Ti8ON3 in #65 was studied in r²SCAN, where its net magnetic moment μ equals 0.00 μB/atom.
In5CdO8 in #216 was studied in r²SCAN, where its electrical resistivity of a square nanowire 8 nm wide at 300 K (r2SCAN, with any SOC correction) equals 86.0 μΩ·cm, its Drude relaxation time at 300 K (r2SCAN, with any spin-orbit correction) equals 12.2 fs, its Ziman resistivity ρe-ph at T = 77 K (r²SCAN plus SOC correction, if any) equals 3.02 μΩ·cm, its Drude plasma frequency from r2SCAN, SOC-corrected where applicable equals 2.91 eV, its phonon-limited TCR at 300 K equals 0.439 % per K and its resistivity along the most resistive direction divided by that along the least resistive (r²SCAN, any spin-orbit correction included) equals 1.00.
W2Sr5N7 in #2 was studied in r2SCAN, of the electrons alone, at long wavelengths, where its birefringence δ equals 0.131 and its index of refraction equals 2.255.
Within r2SCAN+rVV10, Au3Cs3As2 in #166 is found to have a K0 of 24 GPa.
Within r²SCAN, CsCl-type LaCd in Pm-3m is found to have a width of the hyperbolic energy window of 0.00 eV, a chroma C* of 9, a color coordinate L* of 81.9, a red–green coordinate a* of -7, a CIE b* of 6 and a lowest plasma energy ħω_p over all polarisations of 4.22 eV.
Hf3Co8Cu in R3m was studied in r²SCAN, where its net magnetic moment μ equals 0.82 μB/atom.
CePtZn in Pnma was studied in r2SCAN+rVV10 (remark: the magnetic order is undecided), where its net magnetic moment μ equals 0.32 μB/atom.
HfZr2N4 in Pnma was studied in r2SCAN with independent particles and HSE06's gap, at long wavelengths, where its Δn(ω→0) in the IPA equals 0.143 and its independent-particle refractive index in the long-wavelength limit equals 2.92.
CaNaP(10-11) surface in #189 was studied in r²SCAN, where its surface formation energy equals 0.70 J/m2.
The (100) surface of ZnAlSbTe in Pmm2 was studied in r2SCAN+rVV10, where its surface formation energy equals 0.55 J/m2.
SrMgF4 in Cmc21 was studied in r2SCAN+rVV10, where its E_f equals -4.08 eV/atom.
LiSi2P3 in Cmc21 (donors: 10, acceptors: 10, bias: 0.3) was studied in Kwant, on bands from HSE06 with spin-orbit coupling (remark: for an indirect gap, without phonons), where its J_tunnel at 0.3 V reverse bias equals -1 log₁₀ of A/cm².
Within HSE06, GaScZnO4 in #91 is found to have a computed energy band gap of 5.09 eV.
CdInSbS in R3m was studied in r2SCAN+rVV10, where its K0 equals 50 GPa.
Nd3NSe3 in #62 was studied in r²SCAN (remark: 4f levels left out), where its computed Kane parameter Ep for the transition across the lowest direct bandgap equals 0.00 eV.
Within HSE06, Mn2Sr2Sb2O in #194 is found to have a computed energy band gap of 1.31 eV.